r2SCAN predicts that the thallium yttrium oxide TlYO2 (No. 166) has a calculated bandgap energy of 1.8 eV.

r2SCAN linear response, mean field predicts that the rubidium chromium selenide Rb2CrSe2 (No. 72) (transition: Néel) has a mean-field Néel temperature T_N from linear-response theory of 610 K.

BEEF-vdW predicts that full-Heusler ScAu2Al (compare: mixture) has an E_f (BEEF-vdW) of -0.654 eV/atom, a σ(ΔEf) over the BEEF-vdW ensemble of 0.135 eV/atom, an uncertainty in the energy above the competing-phase mixture of 46 meV/atom and an ensemble fraction with E < E(competing-phase mixture) of 63 %.

r2SCAN predicts that Rb2PtH3Br3 (No. 157) has a calculated bandgap energy of 3.9 eV.

r2SCAN+rVV10 gives CsSn(OH)3 (R3) a total magnetic moment per atom of 0.0 Bohr magnetons per atom.

r2SCAN gives Ag4PbSI4 (No. 156) a density ρ of 5.89 g/cm³, an energy relative to the most stable decomposition products of 42 meV/atom and a crystal binding energy relative to isolated atoms of 2.57 eV/atom.

r2SCAN+rVV10 gives the silver magnesium tin sulfide Ag2MgSnS4 (No. 10) a density ρ of 5.32 g/cm³, an energy relative to the most stable decomposition products of 32 meV/atom, a crystal binding energy relative to isolated atoms of 3.63 eV/atom and an electronic density of states at the Fermi level N(EF) of 0.12 per eV per atom.

r2SCAN gives InGeP (No. 156) a volume per atom of 25 Å³/atom.

r2SCAN predicts that α-trisodium phosphate has a density ρ of 2.79 g/cm³, an energy relative to the most stable decomposition products of -149 meV/atom and a crystal binding energy relative to isolated atoms of 4.62 eV/atom. In experiments on it, the cohesive energy is 3550.7 kJ/mol (298 K).

r2SCAN with independent particles and G0W0's gap gives Ba2TiGeO6 (No. 225) an IPA optical dielectric constant of 4.64, an Abbe number (νd) of 26.4, a spread of the absorption onset energy E_onset between polarisations of 0.00 eV and an abs. coeff. (230 nm) of 34.38 per μm.

HSE06+D3 gives TlGaNH (No. 156) (no spin) a calculated bandgap energy of 0.1 eV.

r2SCAN+rVV10 gives the scandium indium chloride ScIn3Cl6 (No. 14) a volume per atom of 28 Å³/atom.